Calculated properties

The reaction GeH3CH3(g) → GeH2CH3* + H* (dissociative adsorption) at neighbouring atoms of two dimers in one row (bare Si and bare Si) on clean silicon (001) surface with a 2×1 reconstruction (surface supercell of 2.36 nm²) was studied in HSE06-D3(BJ)//r2SCAN+rVV10 (remark: r2SCAN+rVV10 missed its lab check on barriers), where its ΔE‡ (from the adsorbed state) equals 0.53 eV and its apparent barrier referenced to separated reactants equals -0.22 eV.

Within RPBE//r2SCAN+rVV10, the reaction O-H* + (O)2GaMe* → (O)3Ga* + CH4 (later ligand exchange; following O-H* + GaMe3 → O-GaMe2* + CH4 and then O-H* + O-GaMe2* → (O)2GaMe* + CH4; the grafted Ga is bonded to two O of the surface) on amorphous SiO₂ with 4.1×10¹⁴ OH/cm² (surface supercell of 1.45 nm²) (remark: r2SCAN+rVV10 missed its lab check on barriers; may be largely strain; one patch of a glass that a learned potential made) is found to have a reaction barrier of 2.28 eV and a backward barrier from the adsorbed products of 1.06 eV.